Simulation summary

DFT (r2SCAN) predicts that Ga3Ag2Ba in P6/mmm, hexagonal has a D_calc of 7.254 g/cm3, an average nearest-neighbor distance ⟨d_NN⟩ of 2.876 angstrom, a lattice parameter along the a axis of 5.768 angstrom, a lattice parameter c of 4.467 angstrom and a mean bond length between the Ga site and its 8 nearest neighbours of 2.835 angstrom. DFT (r2SCAN) predicts that BaTaO3 in P63/mmc has a D_calc of 8.582 g/cm3, an average nearest-neighbor distance ⟨d_NN⟩ of 2.202 angstrom, a lattice parameter along the a axis of 5.913 angstrom, a lattice parameter c of 14.04 angstrom and a mean bond length between the Ta site and its 6 nearest neighbours of 2.055 angstrom. DFT (r2SCAN) gives SnHgZr2 in P4/mmm, tetragonal a D_calc of 9.622 g/cm3, an average nearest-neighbor distance ⟨d_NN⟩ of 3.105 angstrom, a lattice parameter along the a axis of 3.171 angstrom, a lattice parameter c of 8.611 angstrom and a mean bond length between the Sn site and its 12 nearest neighbours of 3.134 angstrom. DFT (r2SCAN) gives AuPdPt2Mg4 in R-3m, rhombohedral a D_calc of 10.26 g/cm3, an average nearest-neighbor distance ⟨d_NN⟩ of 2.719 angstrom, a lattice parameter along the a axis of 4.489 angstrom, a lattice parameter c of 22.00 angstrom and a mean bond length between the Au site and its 8 nearest neighbours of 2.767 angstrom. r²SCAN+rVV10 gives ZrTa4Te10 in R3m, rhombohedral a D_calc of 8.261 g/cm3, an average nearest-neighbor distance ⟨d_NN⟩ of 2.817 angstrom, a lattice parameter along the a axis of 3.733 angstrom, a lattice parameter c of 104.5 angstrom and a mean bond length between the Zr site and its 6 nearest neighbours of 2.876 angstrom. r²SCAN+D3(BJ) gives NOFCl2 in P21/c, monoclinic a D_calc of 2.119 g/cm3, an average nearest-neighbor distance ⟨d_NN⟩ of 1.528 angstrom, a lattice parameter along the a axis of 8.853 angstrom, a lattice constant b of 4.994 angstrom, a lattice parameter c of 9.339 angstrom and a lattice angle β of the conventional cell of 114.5 degrees. r²SCAN+D3(BJ) gives AsS2 in R-3m, rhombohedral a D_calc of 3.816 g/cm3, an average nearest-neighbor distance ⟨d_NN⟩ of 2.456 angstrom, a lattice parameter along the a axis of 3.434 angstrom, a lattice parameter c of 35.54 angstrom and a mean bond length between the S site and its 3 nearest neighbours of 2.456 angstrom. HSE06+D3 gives CSe2 (carbon diselenide) in Pa-3, cubic (3 GPa) a D_calc of 3.781 g/cm3, an average nearest-neighbor distance ⟨d_NN⟩ of 1.683 angstrom and a d_min(C–any atom) of 1.683 angstrom.